Calculated properties

Calculations on triclinic Bi3Ga3Te4Se2 in P-1 with MACE-MPA-0 (machine-learned potential) yield a volume of 31 Å³/atom.
With DD-RSH-CAM, we obtain for monoclinic Ba4SiGeS4Se4 in Pm a computed band gap of 3.9 eV.
Calculations on hexagonal GaTi2 in P63/mmc with PET-OMAD-S (machine-learned potential) yield a shear modulus (Hill average) of 58.39 GPa, a Young's modulus (Hill average) of 151.4 GPa, an elastic constant C11 of 205.7 GPa, an elastic constant C12 of 123.7 GPa, an elastic constant C13 of 54.30 GPa and an elastic constant C33 of 243.6 GPa.
With revTPSS, we obtain for tetragonal BaNaOH in P4/nmm (remark: doubtful: it includes the strain energy of another functional's geometry) an energy of formation of -1.4 eV/atom.